DFT results

KLiSO4 (P63) was studied in AM05 (remark: doubtful: it includes the strain energy of another functional's geometry), where its ΔEf equals -1.92 eV per atom.
Zr3NbC4 (Pm-3m, cubic) was studied in DFT-r2SCAN, where its ΔEf equals -0.97 eV per atom.
Within PBE+D3(BJ), HfZr3S2Se6 (Pm) is found to have a ΔEf of -1.42 eV per atom.
Within rev-vdW-DF2, Al2NP (P-6m2) is found to have a ΔEf of 0.06 eV per atom.
Within DFT-PBE, a two-dimensional crystal of MoZrTiS6 is found to have a ΔEf of -1.10 eV per atom.
MoP (P-6m2) was studied in DFT-r2SCAN, where its ΔEf equals -0.70 eV per atom.
Zr4C3N (R-3m, rhombohedral) was studied in WC (remark: doubtful: it includes the strain energy of another functional's geometry), where its ΔEf equals -1.33 eV per atom.
ordered GaSe0.75S0.25 (R3m, rhombohedral) was studied in PET-OMat-S+D3(BJ) (machine-learned potential), where its ΔEf equals -0.59 eV per atom.
ordered Si0.5Ge0.125Sn0.375 (P2, monoclinic) was studied in DFT-PBE (remark: doubtful: it includes the strain energy of another functional's geometry), where its ΔEf equals 0.14 eV per atom.
Within DFT (LDA), beta-SnSe (Cmcm) is found to have a ΔEf of -0.43 eV per atom. Experiment gives it a formation enthalpy of -94.5 kJ/mol (β, 298 K).
SrC2N2Se2 (C2/c, monoclinic) was studied in SevenNet-l3i5 (machine-learned potential), where its ΔEf equals -0.39 eV per atom.
InGaAlAs3 (P3m1) was studied in PBE+D3, where its ΔEf equals -0.32 eV per atom.